Calculated properties

SrScAgSeTe2 (Cmcm), neutral O interstitial, 36-atom cell
functional: HSE
computed largest energy gap near the Fermi level: 1.617 eV
computed occupied-unoccupied gap: 1.617 eV

Zn₅Cd₂S₅Se₂ (#160), Sb incorporated on the S sublattice (SbS) (site 4 of 5), 1 in 15
functional: rev-vdW-DF2
remark: doubtful: the moment doesn't fit the electron count, so bands are partly filled on this k-mesh
computed largest energy gap near the Fermi level: 0.294 eV
computed occupied-unoccupied gap: 0.000 eV